O10SbV3 (space group P1), gap: HSE06, wavelength: 248, period: 100, width: 30, height: 150; r2SCAN with the gap of HSE06, with independent particles; 248 nm refractive index (RI) of the film 2.74; extinction coefficient κ of the film at a wavelength of 248 nm 1.73
Bi4O8TeW (space group Pnc2), gap: own, wavelength: 248, period: 100, width: 30, height: 150; r2SCAN, with independent particles; 248 nm refractive index (RI) of the film 2.60; extinction coefficient κ of the film at a wavelength of 248 nm 1.83
La3N5Ru (space group P4/ncc), gap: HSE06, wavelength: 248, period: 100, width: 30, height: 150; r2SCAN+rVV10, with independent particles; 248 nm refractive index (RI) of the film 2.55; extinction coefficient κ of the film at a wavelength of 248 nm 1.57
AgAl2In4Li5Te12 (space group I-4), gap: HSE06, wavelength: 248, period: 100, width: 27, height: 150; r2SCAN with the gap of HSE06, with independent particles; 248 nm refractive index (RI) of the film 2.80; extinction coefficient κ of the film at a wavelength of 248 nm 1.56
Ba2LaGaSe5 (space group Ima2), gap: HSE06, wavelength: 248, period: 100, width: 30, height: 150; r2SCAN with the gap of HSE06, with independent particles; 248 nm refractive index (RI) of the film 2.98; extinction coefficient κ of the film at a wavelength of 248 nm 1.38
La2Bi12O14(TeO3)4TeSe2 (space group Fmm2), gap: own, wavelength: 248, period: 100, width: 30, height: 150; r2SCAN+rVV10, with independent particles; 248 nm refractive index (RI) of the film 2.47; extinction coefficient κ of the film at a wavelength of 248 nm 1.65
Bi3O11V3 (space group R-3), gap: HSE06, wavelength: 248, period: 100, width: 30, height: 150; r2SCAN with the gap of HSE06, with independent particles; 248 nm refractive index (RI) of the film 2.60; extinction coefficient κ of the film at a wavelength of 248 nm 1.06
AgLaSe2 (space group P21/c), gap: G0W0, wavelength: 248, period: 100, width: 30, height: 150; r2SCAN with the gap of G0W0@r2SCAN, with independent particles; 248 nm refractive index (RI) of the film 2.61; extinction coefficient κ of the film at a wavelength of 248 nm 1.70
GaIn3Se4 (space group P3m1), gap: G0W0, wavelength: 248, period: 100, width: 30, height: 150; r2SCAN with the gap of G0W0@r2SCAN, with independent particles; 248 nm refractive index (RI) of the film 3.19; extinction coefficient κ of the film at a wavelength of 248 nm 2.08
MgIn2Te4 (space group I-4), gap: G0W0, wavelength: 248, period: 100, width: 30, height: 150; r2SCAN+rVV10 with the gap of G0W0@r2SCAN, with independent particles; 248 nm refractive index (RI) of the film 2.88; extinction coefficient κ of the film at a wavelength of 248 nm 1.71
BaNb4O14Ta3Ti (space group Pmc21), gap: HSE06, wavelength: 248, period: 100, width: 30, height: 150; r2SCAN with the gap of HSE06, with independent particles; 248 nm refractive index (RI) of the film 2.67; extinction coefficient κ of the film at a wavelength of 248 nm 0.70